According to r2SCAN, the Σ57 [1-10](558) symmetric tilt GB in body-centered cubic tungsten (remark: not checked against measurements) has a work of separation to the crystal's plain, relaxed faces of 5.45 J/m² and a work of cleaving the perfect crystal on the boundary's planes of 7.74 J/m².
At the r2SCAN level, the (41-54) twin interface in MoP (WC type) (remark: not checked against measurements) shows a work of separation to the crystal's plain, relaxed faces of 2.65 J/m² and a work of cleaving the perfect crystal on the boundary's planes of 4.48 J/m².
According to r2SCAN, the Σ3 (11-1)/(-1-15)[1-10] asymmetric tilt grain boundary in fcc Au (remark: not checked against measurements; a lower structure may exist) has a work of separation to the crystal's plain, relaxed faces of 1.68 J/m².
According to r2SCAN, the Σ7 (111) twist grain boundary in fcc Al (remark: not checked against measurements) has a work of separation to the crystal's plain, relaxed faces of 1.59 J/m² and a work of cleaving the perfect crystal on the boundary's planes of 1.91 J/m².
At the r2SCAN level, the Σ33(714)[11-2] symmetric tilt boundary in a bcc Ta bicrystal (remark: not checked against measurements; may depend on the cell's size) shows a work of separation to the crystal's plain, relaxed faces of 4.17 J/m².
According to r2SCAN, the Σ35 (513)[11-2] symmetric tilt grain boundary in rock-salt TiN (remark: not checked against measurements) has a work of separation to the crystal's plain, relaxed faces of 2.87 J/m² and a work of cleaving the perfect crystal on the boundary's planes of 5.38 J/m².
According to r2SCAN, the Σ11 (995)/(-3 -3 13)[1-10] asymmetric tilt grain boundary in diamond-cubic Si (remark: not checked against measurements) has a work of separation to the crystal's plain, relaxed faces of 2.78 J/m² and a work of cleaving the perfect crystal on the boundary's planes of 3.55 J/m².
At the r2SCAN level, the (11-22) twin boundary in WC-type WC (remark: not checked against measurements) shows a work of separation to the crystal's plain, relaxed faces of 4.94 J/m² and a work of cleaving the perfect crystal on the boundary's planes of 8.52 J/m².
At the r2SCAN level, the (30-34)[1-210] symmetric tilt grain boundary in hcp Zr (remark: not checked against measurements; r2SCAN puts another bulk phase lower; may depend on the cell's size) shows a work of separation to the crystal's plain, relaxed faces of 2.93 J/m².